DFT results

When the aqueous cleavage of the In-O bond of [In(OH)3-OSi(OH)3]⁻ (a cluster model of a silicate of In) by H2O2 (keeping its O-O bond) (3 extra explicit H2O, [etchant] = 1 M, incoming ligand coordinates to the metal first) is calculated with PBE0-D3(BJ)/SMD//B3LYP-D4 (remark: this method missed its lab check; the metal has fewer neighbors than in many solids, so may react far more easily than its film; the metal may hold too few waters; ωB97M-V's barriers on metals are below measured ones; forms with a further bridge, which can be much lower, were left out), the free energy of activation ΔG_act (25 °C, max. rise from reactants or any prior minimum) is 31.2 kJ mol⁻¹ and the base-10 logarithm of the per-bond Eyring rate in s⁻¹ at 25 °C and an etchant concentration of 1 mol L⁻¹ is 7.3.
When Pb substituting for Ga in free-standing monolayer GaS is calculated with r2SCAN+rVV10 (remark: such values missed their lab check), the (+/0) thermodynamic transition level above the valence band edge is 1.40 eV, the (+/0) thermodynamic transition level below the conduction band edge is 1.41 eV, the ε(+1/0) − E_vac is -5.09 eV, the (0/-) thermodynamic transition level above the valence band edge is 2.08 eV, the (0/-) thermodynamic transition level below the conduction band edge is 0.72 eV and the ε(0/-1) − E_vac is -4.41 eV.
We ran HSE06-D3(BJ)//r2SCAN+rVV10 on the etch step (*Ge)2GeF2 + F(g) → (*Ge)GeF3 + *Ge• (F• breaking the Ge-Ge back bond; once the site has reacted with 1 HF) on mono-H-terminated Ge(111), one H per top-layer Ge (surface area of 1.25 nm² per cell) (remark: not checked against measurements) and found that its ΔE (separated reactants → product, best site) is -2.95 eV.
We ran HISS on interstitial C in 3C-SiC (F-43m) (net spin 1 μB at charge +1 and 2 μB at charge 0) (remark: a lower electronic state was found; the spin is unsure; from an extrapolated curve; such barriers missed their lab check, and real ones can be far lower) and found that its hole capture barrier E_b (classical, CCD, initial charge state q = 0) is 0.75 eV.
When aqueous Si–Si hydrolysis of the silicon model cluster SiH2(SiH3)–SiH3 (direct pathway with no adduct intermediate, in pure water, 6 extra water molecules treated explicitly) is calculated with ωB97M-V/C-PCM//B3LYP-D4 (remark: this method missed its lab check; in ωB97M-V/SMD it lies below a neighboring minimum, so is no barrier from that side), the ΔG‡(TS2, H transfer) measured from the separated reactants at 25 °C is 118.7 kJ mol⁻¹.
We ran r2SCAN molecular dynamics on the recoil ejection of HCl from the surface of rearranged form of bare monoclinic HfO2(001), then modified (added HCl: 8.5 per nm²) (kick along the outward normal to the group HCl as a whole, which has no covalent bonds to the surface and whose Cl is outermost, 1.06 nm² cell at 0 K, one trajectory after a recoil of 0.1816 eV) and found that its upward displacement of the HCl after 52.3 fs is 0.50 Å and its upward displacement of the HCl after 110.8 fs is 1 Å.
We ran rev-vdW-DF2 on the reaction Zr(CH3CH(CH2)CH3)Br3* → Zr(CH3C(CH2)CH3)Br3* + H* on Al-terminated D023-ZrAl3(110) (remark: this method puts whole depositions too far uphill) and found that its ΔE_r (each adsorbed species calculated separately) is 0.03 eV.
When an O atom (in CH3AlClO3; bonded to O and Al; accepting an H bond from O) of the adsorbed product of the step O-AlMeCl* + O3 → O-AlCl(OOOMe)* (earlier: AlMe2Cl monomer binds at O-H and loses Me as CH4) on hydroxylated α-Al2O3(0001) (15.3 bridging OH/nm²) (surface concentration Γ = 0.73 nm⁻²) is calculated with HSE06 ΔSCF on r2SCAN+rVV10 geometries (remark: its lab check passed, but had no case like this; the product may have lower forms; less sure, as electrons probably drifted into a level that the hole pulls down), the binding energy E_b of the oxygen 1s level with respect to the vacuum level of the surface without adsorbates (calibrated to one measured line) is 536.16 eV and the O 1s chemical shift referenced to the substrate's own O 1s line is 2.01 eV.
We ran ωB97X-D3(BJ) on gaseous YCl3(PMe3) (name: trichloro(trimethylphosphine)yttrium) and found that its zero-point vibrational energy is 3.221 eV.
When H loss from H2O* to give OH* and H* on the Si-terminated (112) facet of tetragonal-phase WSi2 already carrying 14.5 O adatoms per nm² (in-plane cell area 1.24 nm²) is calculated with harmonic transition-state theory on rev-vdW-DF2 (remark: this method missed its lab check on clean surfaces' barriers; the layer has a lower arrangement that the search missed; the surface itself rearranges; the layer rearranges into a higher form than its reference, and a lower one may exist; may include a further rebuilding of the surface; any barrier to entering the layer is left out; only an estimate, as no saddle converged), the log10 of the reactive sticking probability at 300 °C, assuming no blocking by the layer is -3.9.
When antimony replacing boron in cubic BAs (F-43m, No. 216) (net magnetization 1 μB (q = +1), 0 μB (q = 0)) is calculated with hybrid DFT (HSE06) (remark: such values missed their lab check), the reorganisation energy λ for q = +1, starting at the q = 0 equilibrium geometry is 0.28 eV, the Huang–Rhys factor on the q = +1 potential energy surface, starting from the q = 0 structure is 26, the ħΩ (charge +1, +1/0 configuration coordinate) is 11 meV, the reorganisation energy λ for q = 0, starting at the q = +1 equilibrium geometry is 0.13 eV, the Huang–Rhys factor on the q = 0 potential energy surface, starting from the q = +1 structure is 11 and the ħΩ (charge 0, +1/0 configuration coordinate) is 12 meV.
When one Ru adatom at the triangular-microfaceted B step of the Pd(111) surface is calculated with transition-state theory on PBEsol (remark: the same calculation in r2SCAN+rVV10 missed its lab check on barriers; the adatom is metastable, as it's lower once it enters or rearranges the surface), the periphery-diffusion hopping rate per path along the foot of the step at 25 °C is 250 s⁻¹, the periphery-diffusion hopping rate per path along the foot of the step at 100 °C is 25000 s⁻¹, the periphery-diffusion hopping rate per path along the foot of the step at 250 °C is 4.9e+06 s⁻¹ and the periphery-diffusion hopping rate per path along the foot of the step at 400 °C is 9.1e+07 s⁻¹.